We ran GGA-PBEsol on ordered CrIn$_2$Se$_{0.5}$S$_{3.5}$ (space group No. 8) and found that its Se–neighbour distance averaged over the 4 closest atoms is 2.612 Å and its S–neighbour distance averaged over the 4 closest atoms is 2.529 Å.
We ran TM on ordered CdS$_{0.75}$Te$_{0.125}$Se$_{0.125}$ (space group No. 6) and found that its hole effective mass (harmonic mean over directions) is 0.275 m₀ and its median optical transition energy is 5.117 eV.
We ran GGA-PBEsol on Zr$_6$GaSb$_2$ (space group No. 189) and found that its formation energy per atom is -0.7 eV per atom.
We ran r2SCAN+D3(BJ)-ATM on the neutral Al vacancy (site 3 of 3) in InGa$_3$Al$_3$Sb$_7$ (space group No. 1) (28-atom cell) and found that its theoretical max. energy gap near E$_F$ is 0.304 eV and its theoretical highest occupied to lowest unoccupied eigenvalue gap is 0.000 eV.
When the Sc$_2$GeTe$_4$(100) surface (space group No. 119) (5.8 Å film) is calculated with r²SCAN, the E$_{vac}$ − E$_{VBM}$ is 5.1 eV.
When the KNa$_2$CrO$_4$(100) surface (space group No. 121) (5.7 Å film) is calculated with HSE, the total magnetic moment per atom is 0.1 μ_B/atom.
We ran HISS on LaPd$_4$Sn$_2$ (space group No. 136) and found that its theoretical bandgap energy is 0.0 eV.
When the KNa$_2$P(010) surface (space group No. 59) (6.4 Å film) is calculated with r2SCAN+D3(BJ), the electron affinity is 1.9 eV.
We ran r2SCAN+D3(BJ) on a neutral Ge vacancy in NaGaGeO4 (space group I-4) (35-atom cell) and found that its total spin moment m$_s$ of the cell is 4 Bohr magnetons and its maximum site-projected spin moment is 0.855 Bohr magnetons.
When the (110) surface of HfZr3Pd2 (space group P4mm) (9.3 Å film) is calculated with r²SCAN, the theoretical bandgap energy is 0.0 eV.
We ran r²SCAN on RbScIn$_2$Cl$_6$ (space group No. 146) and found that its theoretical max. energy gap near E$_F$ is 3.085 eV and its theoretical highest occupied to lowest unoccupied eigenvalue gap is 3.085 eV.
When the Rb$_2$PdH$_4$(100) surface (space group No. 136) (14.5 Å film) is calculated with PBEsol+DMFT, the theoretical bandgap energy is 3.3 eV.
When the Mg$_2$AgInS$_4$(010) surface (space group No. 8) (10.1 Å film) is calculated with r2SCAN+D4, the surface formation energy is 0.6 J/m^2.
When RhPt4Al5 (space group P4/m) is calculated with GGA-PBEsol, the V/N is 14 Å³ per atom.
When ScAgF$_4$ (space group No. 14) is calculated with HISS, the theoretical lowest direct bandgap is 5.315 eV and the hole effective mass (harmonic mean over directions) is 2.965 m₀.
When the (001) surface of Pb2PdCl6 (space group P21/c) (4.0 Å film) is calculated with r²SCAN, the E$_{vac}$ − E$_{VBM}$ is 7.0 eV.
When Cs$_3$Ag$_2$Cl$_3$I$_2$ (space group No. 139) is calculated with mTASK, the electron effective mass m* is 0.41 m₀.
We ran r²SCAN on Rb$_2$PdF$_3$Br (space group No. 38) and found that its formation energy per atom is -2.2 eV per atom.
We ran PET-MAD-S 1.6 (machine-learned potential) on Cs2Au2I5Br (space group Fmm2) and found that its V/N is 40 Å³ per atom.
We ran HSE on ordered HgAl$_{1.5}$Ga$_{0.5}$Se$_2$Te$_2$ (space group No. 5) and found that its mixing energy relative to HgGa$_2$Se$_2$Te$_2$ and HgAl$_2$Se$_2$Te$_2$ in the C2 structure is 0.376 meV atom⁻¹.
When Zr$_3$TaW$_8$ (space group No. 156) is calculated with r²SCAN, the V/N is 18 Å³ per atom.
When ordered Ba$_{0.25}$Sr$_{0.75}$O$_2$ (space group No. 71) is calculated with HSE, the Sr–neighbour distance averaged over the 10 closest atoms is 2.641 Å.
We ran PET-MAD-S 1.6 (machine-learned potential) on the neutral Sb vacancy (site 3 of 4) in In$_3$Ga$_4$Sb$_7$ (space group No. 119) (28-atom cell, from the pure elements) and found that its E$_{form}$ is 3.5 eV.
We ran vdW-DF2 on the NiV$_2$S$_4$(001) surface (space group No. 12) (15.6 Å film) and found that its DOS within ~0.2 eV of E$_F$ is 0.778 states/eV per atom.